Calculated properties

We ran r²SCAN+rVV10 on Sn₄SbTe₅ (I4/m) and found that its V_zz(Sn) is -2.05 ×10²¹ V/m², its η of the EFG at Sn is 0.72, its V_zz(Sb) is -16.8 ×10²¹ V/m², its η of the EFG at Sb is 0.00, its magnitude of C_Q(Sb) is 220 MHz and its position of the highest-frequency peak in the antimony NQR spectrum is 66.1 MHz.
We ran r²SCAN on CsAsP₂O₈ (P-3) and found that its V_zz(Cs) is 3.82 ×10²¹ V/m², its η of the EFG at Cs is 0.00, its magnitude of C_Q(Cs) is 0.317 MHz, its position of the highest-frequency peak in the cesium NQR spectrum is 0.068 MHz, its V_zz(As) is 0.59 ×10²¹ V/m² and its η of the EFG at As is 0.00.
When Sc₂PdGe₃ (Cm) is calculated with r²SCAN, the V_zz(Pd) is 4.61 ×10²¹ V/m², the η of the EFG at Pd is 0.70, the magnitude of C_Q(Pd) is 73.5 MHz and the position of the highest-frequency peak in the palladium NQR spectrum is 20.4 MHz.
We ran r²SCAN on NiAgZn2 (R-3m) and found that its V_zz(Ni) is 1.85 ×10²¹ V/m², its η of the EFG at Ni is 0.00, its magnitude of C_Q(Ni) is 7.25 MHz, its position of the highest-frequency peak in the nickel NQR spectrum is 3.62 MHz, its V_zz(Ag) is 5.25 ×10²¹ V/m² and its η of the EFG at Ag is 0.00.
We ran r²SCAN on ZrCoSn (P-62m) and found that its V_zz(Zr) is 3.37 ×10²¹ V/m², its η of the EFG at Zr is 0.69, its magnitude of C_Q(Zr) is 14.4 MHz, its position of the highest-frequency peak in the zirconium NQR spectrum is 4.00 MHz, its V_zz(Sn) is -4.43 ×10²¹ V/m² and its η of the EFG at Sn is 0.09.
When Zr2CuGeSi3 (Cmcm) is calculated with r²SCAN, the V_zz(Cu) is 0.95 ×10²¹ V/m², the η of the EFG at Cu is 0.11, the magnitude of C_Q(Cu) is 5.07 MHz, the position of the highest-frequency peak in the copper NQR spectrum is 2.54 MHz, the V_zz(Ge) is -11.5 ×10²¹ V/m² and the η of the EFG at Ge is 0.15.
We ran r²SCAN on Zr₂ZnGa₂ (Fdd2) and found that its V_zz(Zr) is -2.18 ×10²¹ V/m², its η of the EFG at Zr is 0.16, its magnitude of C_Q(Zr) is 9.29 MHz, its position of the highest-frequency peak in the zirconium NQR spectrum is 2.77 MHz, its V_zz(Zn) is 1.97 ×10²¹ V/m² and its η of the EFG at Zn is 0.58.
When Ca₂MoN₃ (C2/c) is calculated with r²SCAN, the V_zz(Mo) is -11.1 ×10²¹ V/m², the η of the EFG at Mo is 0.17, the magnitude of C_Q(Mo) is 5.91 MHz and the position of the highest-frequency peak in the molybdenum NQR spectrum is 1.76 MHz.